Simulation summary

| Compound | Symmetry | Case | Theory | Remark | Result |
|---|---|---|---|---|---|
| monoclinic ZrO2 | - | Nb–Si defect pair (Nb_{Zr}–Si_{Zr}), charge -1, C1 symmetry, local vibrational mode: the highest of 2, mainly a stretch of O-Si | r2SCAN meta-GGA | - | fraction of the mode's kinetic energy on one O atom 1.64 Å from the defect Si atom 0.72; proportion of the vibrational mode's kinetic energy localised on the silicon of the defect 0.18; fraction of the mode's kinetic energy on one O atom 1.70 Å from the defect Si atom 0.05 |
| alpha-quartz SiO2 | - | C–P defect pair (C_{Si}–P_{Si}), charge +1, C1 symmetry, local vibrational mode: the 4th highest of 4, in a phonon gap | r2SCAN meta-GGA | - | fraction of the mode's kinetic energy on an O atom 1.57 Å from the defect's P (larger fraction of 2 such atoms) 0.43; kinetic energy distribution (KED) fraction for the more weakly contributing of 2 O atoms located 1.57 Å from the defect P 0.20; proportion of the vibrational mode's kinetic energy localised on the phosphorus of the defect 0.13 |
| diamond cubic Si | Fd-3m | Bi–N defect pair (Bi_{Si}–N_{i}), charge 0, Cs symmetry, local vibrational mode: the 2nd highest of 3 | r2SCAN meta-GGA | - | proportion of the vibrational mode's kinetic energy localised on the nitrogen of the defect 0.65; fractional contribution to the mode kinetic energy from a Si neighbour 1.74 Å away from the N of the defect 0.23; fractional contribution to the mode kinetic energy from a Si neighbour 1.76 Å away from the N of the defect 0.07; fractional contribution to the mode kinetic energy from a Si neighbour 1.71 Å away from the N of the defect 0.04; angle between ⟨111⟩ and the displacement of the defect N atom 26 ° |
| ordered Hf0.5Zr0.5O2 | Pc | C–C defect pair (C_{O}–C_{O}), polar orthorhombic phase, Hf and Zr in alternate (001) planes, charge -2, at a 4-fold site of O and a 3-fold site of O, C1 symmetry, local vibrational mode: the highest of 2, mainly a stretch of C-C | r2SCAN meta-GGA | - | fractional contribution to the mode's kinetic energy from the defect's other carbon atom 0.52; fraction of the mode's kinetic energy on one of the two C atoms of the defect 0.47 |
| bixbyite In2O3 | - | N–Si defect pair (N_{O}–Si_{In}), charge +3, C1 symmetry, local vibrational mode: the 3rd highest of 6 | r2SCAN meta-GGA | - | proportion of the vibrational mode's kinetic energy localised on the silicon of the defect 0.45; fraction of the mode's kinetic energy on one O atom 1.73 Å from the defect Si atom 0.33; fraction of the mode's kinetic energy on one O atom 1.74 Å from the defect Si atom 0.15; angle between ⟨110⟩ and the displacement of the defect Si atom 4 ° |
| β-Si3N4 | P63/m | B on Si's site next to C on N's site, charge +1, C1 symmetry, local vibrational mode: the 2nd highest of 3 | r2SCAN meta-GGA | may lie within the host's longitudinal optical band | proportion of the vibrational mode's kinetic energy localised on the boron of the defect 0.33; fraction of the mode's kinetic energy on one N atom 1.49 Å from the defect B atom 0.09; fraction of the mode's kinetic energy on one N atom 1.50 Å from the defect B atom 0.08; fraction of the mode's kinetic energy on one N atom 1.48 Å from the defect B atom 0.04; tilt of the defect B atom's oscillation direction away from the c-axis 9 ° |
| α-Al2O3 | - | C–O defect pair (C_{Al}–O_{i}), charge +1, C1 symmetry, local vibrational mode: the 2nd highest of 4, shared by the defect's C and O | r2SCAN meta-GGA | - | proportion of the vibrational mode's kinetic energy localised on the carbon of the defect 0.70; proportion of the vibrational mode's kinetic energy localised on the oxygen of the defect 0.15; fraction of the mode's kinetic energy on one O atom 1.41 Å from the defect C atom 0.04; fraction of the mode's kinetic energy on one O atom 1.38 Å from the defect C atom 0.02; fraction of the mode's kinetic energy on one O atom 1.42 Å from the defect C atom 0.02; tilt of the defect C atom's oscillation direction away from the c-axis 50 ° |
| zincblende Si0.5Ge0.5 | - | interstitial C, an ordered alloy, charge +1, C2v symmetry, local vibrational mode: the 3rd highest of 4, mostly of atoms other than the defect's C | r2SCAN meta-GGA | - | mode KE fraction on one Si at 1.84 Å from defect C (higher of 2 values) 0.37; fraction of the mode's kinetic energy on a Si atom 1.84 Å from the defect's C atom (smaller fraction of 2 such atoms) 0.37; fractional contribution to the mode kinetic energy from a Ge neighbour 1.87 Å away from the C of the defect 0.04 |
| polar orthorhombic HfO2 | Pca21 | vacancy–H defect pair (V_{Hf}–H_{i}), charge -3, C1 symmetry, local vibrational mode: the 2nd highest of 2, a bend or wag of H across its bond to O | r2SCAN meta-GGA | - | proportion of the vibrational mode's kinetic energy localised on the hydrogen of the defect 0.82; fraction of the mode's kinetic energy on one O atom 0.97 Å from the defect H atom 0.13 |
| 4H-SiC | P63mc | O–H defect pair (O_{C}–H_{i}), 4H polytype, charge -1, C1 symmetry, local vibrational mode: the 4th highest of 4, an asymmetric Si-O-Si stretch | r2SCAN meta-GGA | may lie within the host's longitudinal optical band | proportion of the vibrational mode's kinetic energy localised on the oxygen of the defect 0.58; fractional contribution to the mode kinetic energy from a Si neighbour 1.62 Å away from the O of the defect 0.12; fractional contribution to the mode kinetic energy from a Si neighbour 1.64 Å away from the H of the defect 0.04; proportion of the vibrational mode's kinetic energy localised on the hydrogen of the defect 0.03; tilt of the defect O atom's oscillation direction away from the c-axis 25 ° |
| zincblende AlAs | - | O–Si defect pair (O_{As}–Si_{Al}), charge +1, C3v symmetry, local vibrational mode: the 2nd highest of 5, mostly of atoms other than the defect's O and Si | r2SCAN meta-GGA | may lie within the host's longitudinal optical band | highest single-atom kinetic energy fraction of the mode among 3 Al neighbors at 1.92 Å from the defect O atom 0.24; fraction of the mode's kinetic energy on an Al atom 1.92 Å from the defect's O (2nd largest fraction among 3 such atoms) 0.24; fraction of the mode's kinetic energy on an Al atom 1.92 Å from the defect's O (3rd largest fraction among 3 such atoms) 0.24; proportion of the vibrational mode's kinetic energy localised on the oxygen of the defect 0.07 |
| ZnGaInO4 | P2/m | Si–Zn defect pair (Si_{Ga}–Zn_{Ga}), Ga and Zn ordered in rows, charge 0, C1 symmetry, local vibrational mode: the 3rd highest of 4, mostly of atoms other than the defect's Si | r2SCAN meta-GGA | - | fraction of the mode's kinetic energy on one O atom 1.68 Å from the defect Si atom 0.50; fraction of the mode's kinetic energy on one O atom 1.67 Å from the defect Si atom 0.23; fraction of the mode's kinetic energy on one O atom 1.63 Å from the defect Si atom 0.09; fraction of the mode's kinetic energy on one O atom 1.64 Å from the defect Si atom 0.09; proportion of the vibrational mode's kinetic energy localised on the silicon of the defect 0.06 |
| wurtzite GaN | P63mc | Si on Ga's site, charge +1, C3v symmetry, local vibrational mode: the 4th highest of 5, 2-fold degenerate, in a phonon gap | r2SCAN meta-GGA | - | proportion of the vibrational mode's kinetic energy localised on the silicon of the defect 0.42; highest single-atom kinetic energy fraction of the mode among 3 N neighbors at 1.78 Å from the defect Si atom 0.09; fraction of the mode's kinetic energy on an N atom 1.78 Å from the defect's Si (2nd largest fraction among 3 such atoms) 0.08; fraction of the mode's kinetic energy on an N atom 1.78 Å from the defect's Si (3rd largest fraction among 3 such atoms) 0.08; fraction of the mode's kinetic energy on one N atom 1.79 Å from the defect Si atom 0.04; mode kinetic energy fraction on the larger contributor of 2 nearby Ga atoms 0.03 |
| diamond-cubic Ge | Fd-3m | N on Ge's site next to Sb on Ge's site, at the measured lattice, charge 0, C3v symmetry, local vibrational mode: the only one, 2-fold degenerate | r2SCAN meta-GGA | - | proportion of the vibrational mode's kinetic energy localised on the nitrogen of the defect 0.92; fraction of the mode's kinetic energy on a Ge atom 1.95 Å from the defect's N atom (largest fraction among 3 such atoms) 0.03; mode KE fraction on one Ge at 1.95 Å from defect N (2nd highest of 3 values) 0.03; 3rd largest fractional contribution to the mode kinetic energy among the 3 Ge neighbors 1.95 Å away from the N of the defect 0.03 |
| rocksalt MgO | - | B–H defect pair (B_{Mg}–H_{i}), charge +2, Cs symmetry, local vibrational mode: the 5th highest of 7, mostly of atoms other than the defect's H and B | r2SCAN meta-GGA | - | highest single-atom kinetic energy fraction of the mode among 3 O neighbors at 1.40 Å from the defect B atom 0.32; fraction of the mode's kinetic energy on an O atom 1.40 Å from the defect's B (2nd largest fraction among 3 such atoms) 0.31; fraction of the mode's kinetic energy on an O atom 1.40 Å from the defect's B (3rd largest fraction among 3 such atoms) 0.31; proportion of the vibrational mode's kinetic energy localised on the hydrogen of the defect 0.02 |
| wurtzite ZnO | P63mc | S on O's site next to Sn on Zn's site, charge +2, C3v symmetry, local vibrational mode: the highest of 2 found about its light atoms, mainly a stretch of Sn-S, in a phonon gap | r2SCAN meta-GGA | further local modes may be missing | proportion of the vibrational mode's kinetic energy localised on the sulfur of the defect 0.59; fractional contribution to the mode kinetic energy from a Sn neighbour 2.43 Å away from the S of the defect 0.13; tilt of the defect S atom's oscillation direction away from the c-axis 2 ° |
| 2H-WSe2 | P63/mmc | O incorporated on the Se sublattice, 2H polytype, at the measured lattice, charge 0, C3v symmetry, local vibrational mode: the 2nd highest of 3, 2-fold degenerate | r2SCAN meta-GGA | - | proportion of the vibrational mode's kinetic energy localised on the oxygen of the defect 0.96 |
| β-Ga2O3 | C2/m | H–O defect pair (H_{i}–O_{i}), charge +1, at a 3-fold site of O, C1 symmetry, local vibrational mode: the 3rd highest of 4, mainly a stretch of O-O | r2SCAN meta-GGA | - | proportion of the vibrational mode's kinetic energy localised on the oxygen of the defect 0.52; fractional contribution to the kinetic energy of the mode from one oxygen atom located 1.43 Å from the defect oxygen 0.45; proportion of the vibrational mode's kinetic energy localised on the hydrogen of the defect 0.03 |
| Si2N2O | Cmc21 | Al–H defect pair (Al_{Si}–H_{i}), charge 0, C1 symmetry, local vibrational mode: the 2nd highest of 2, mostly of atoms other than the defect's H, in a phonon gap | r2SCAN meta-GGA | may lie within the host's longitudinal optical band | fraction of the mode's kinetic energy on one N atom 1.03 Å from the defect H atom 0.58; mode kinetic energy fraction on the larger contributor of 2 nearby Si atoms 0.12; fraction of the mode's kinetic energy on a nearby Si atom (smaller contribution of 2 such atoms) 0.11; proportion of the vibrational mode's kinetic energy localised on the hydrogen of the defect 0.07 |
| cubic diamond (C) | - | C–H defect pair (C_{i}–H_{i}), charge -1, Cs symmetry, local vibrational mode: the 4th highest of 7 found about its light atoms, a bend or wag of H across its bond to C | r2SCAN meta-GGA | - | proportion of the vibrational mode's kinetic energy localised on the hydrogen of the defect 0.88; fraction of the mode's kinetic energy on one C atom 1.44 Å from the defect C (larger fraction of 2 such atoms) 0.04; mode localisation by kinetic energy fraction on the more weakly participating of 2 C neighbours 1.44 Å from the defect's C 0.03; angle between ⟨110⟩ and the displacement of the defect H atom 10 ° |
| hafnon (HfSiO4) | - | P incorporated on the Si sublattice, charge +1, D2d symmetry, local vibrational mode: the only one | r2SCAN meta-GGA | may lie within the host's longitudinal optical band | proportion of the vibrational mode's kinetic energy localised on the phosphorus of the defect 0.29; highest single-atom kinetic energy fraction of the mode among 4 O neighbors at 1.54 Å from the defect P atom 0.11; fraction of the mode's kinetic energy on an O atom 1.54 Å from the defect's P (2nd largest fraction among 4 such atoms) 0.11; fraction of the mode's kinetic energy on an O atom 1.54 Å from the defect's P (3rd largest fraction among 4 such atoms) 0.11; mode kinetic energy fraction on the 4th largest contributor of the 4 O neighbours 1.54 Å from the defect's P 0.11; tilt of the defect P atom's oscillation direction away from the c-axis 0 ° |
| wurtzite AlN | P63mc | Ge–Si defect pair (Ge_{Al}–Si_{Al}), charge 0, Cs symmetry, local vibrational mode: the only one, mainly a stretch of N-Si | r2SCAN meta-GGA | - | fraction of the mode's kinetic energy on one N atom 1.71 Å from the defect Si atom 0.66; proportion of the vibrational mode's kinetic energy localised on the silicon of the defect 0.15; fraction of the mode's kinetic energy on one N atom 1.77 Å from the defect Si atom 0.08 |
| ZB InP | - | N–O defect pair (N_{P}–O_{P}), charge 0, Cs symmetry, local vibrational mode: the 5th highest of 6 | r2SCAN meta-GGA | - | proportion of the vibrational mode's kinetic energy localised on the oxygen of the defect 0.90; fraction of the mode's kinetic energy on an In atom 2.21 Å from the defect's O (larger fraction of 2 such atoms) 0.02; kinetic energy distribution (KED) fraction for the more weakly contributing of 2 In atoms located 2.21 Å from the defect O 0.02; angle between ⟨110⟩ and the displacement of the defect O atom 1 ° |
| 2H-MoS2 | P63/mmc | N–Ta defect pair (N_{S}–Ta_{Mo}), 2H polytype, at the measured lattice, charge 0, Cs symmetry, local vibrational mode: the highest of 4, mainly a stretch of Ta-N | r2SCAN meta-GGA | - | proportion of the vibrational mode's kinetic energy localised on the nitrogen of the defect 0.93; fractional contribution to the mode kinetic energy from a Ta neighbour 2.01 Å away from the N of the defect 0.03; tilt of the defect N atom's oscillation direction away from the c-axis 61 ° |